Calculated properties

## regular O atom (as a self-trapping site) near the interface of amorphous HfO2 on amorphous InGaZn4O7, 3.6 Å into the amorphous HfO2 from interface 2, at a site bonded to 3 Hf
HISS results
remark: one site in one model; the same calculation in HSE06 missed its lab check
Fermi level above the amorphous InGaZn4O7 VBM at which charge states +1 and 0 have equal formation energy: 1.52 eV